Computed values

Ge2SbTe3 (P21/m); HISS+SOC; DOS near E_F (about ±0.4 eV): 0.209 states/eV per atom
ZrTa2N (P4/nmm); PBEsol; DOS near E_F (about ±0.4 eV): 0.649 states/eV per atom
CaZn2GaSi (I-4m2), Cd substituting for Ga, 1 in 5; r2SCAN+SOC; DOS near E_F (about ±0.4 eV): 0.249 states/eV per atom
CNSc4 (No. 12), neutral boron at an interstitial site (B_{i}), 36-site supercell; HSE06; DOS near E_F (about ±0.4 eV): 0.330 states/eV per atom
gamma-N3Nb4, lead incorporated on the niobium sublattice (PbNb) (5-fold site), doped with 5% lead; r2SCAN; DOS near E_F (about ±0.4 eV): 0.389 states/eV per atom
Al2LaPd4Zn (No. 166), indium incorporated on the zinc sublattice (InZn), 1-in-4 replacement; BLYP; DOS near E_F (about ±0.4 eV): 0.466 states/eV per atom
AuPd7 (No. 225), nickel incorporated on the palladium sublattice (NiPd) (next to 2 Au and 10 Pd), 1-in-28 replacement; rev-vdW-DF2; DOS near E_F (about ±0.4 eV): 1.520 states/eV per atom; spin polarisation in the vicinity of the Fermi level: -12.09 %; max. atomic spin moment m_s: 0.910 Bohr magnetons
Pd2Au2Cu (C2/m), Cd substituting for Pd (next to 7 Au, 3 Cu and 2 Pd), 8.33% Cd; AM05 (remark: doubtful: the average over energy may be far from the value at the Fermi level itself, and can even change the other way); DOS near E_F (about ±0.4 eV): 0.447 states/eV per atom
GeSi2Ti3Zr3 (No. 157), vanadium incorporated on the titanium sublattice, 1-in-9 replacement; HSE06; DOS near E_F (about ±0.4 eV): 0.420 states/eV per atom
CoIr4 (No. 87); r2SCAN; DOS near E_F (about ±0.4 eV): 0.911 states/eV per atom; spin polarisation in the vicinity of the Fermi level: -11.76 %; max. atomic spin moment m_s: 1.982 Bohr magnetons
Sr2Mg4SnGe3 (P-4m2), neutral Mg vacancy (site 3 of 3), 30-atom cell; r2SCAN+SOC; DOS near E_F (about ±0.4 eV): 0.296 states/eV per atom
CuMg4Y (No. 65), cadmium incorporated on the magnesium sublattice (CdMg) (site 2 of 6), 1-in-32 replacement; MS0; DOS near E_F (about ±0.4 eV): 0.507 states/eV per atom